At the transition-state theory on r2SCAN+rVV10 (no better than guessing on published processes) level, the initial uptake of MoCl5 after the inhibitor pyrrole (100 Pa; a layer with a one-molecule gap in each cell wherever it stays) on bare TiN(100) versus amorphous SiO2 with 4.1 OH per nm² (precursor at 10 Pa) (remark: this method missed its lab check on sticking probabilities; first steps on ideal surfaces, not a film's selectivity; one patch of a glass that a learned potential made; the slab has a lower form; this approach missed its lab check on selectivity; uptake on SiO2 is rough; uptake on TiN(100) may be too high) shows a log10(rate on TiN(100) / rate on SiO2) at 250 °C of 1.0, a log10(rate on TiN(100) / rate on SiO2) at 400 °C of 1.8 and a log10(rate on TiN(100) / rate on SiO2) at 550 °C of 2.2.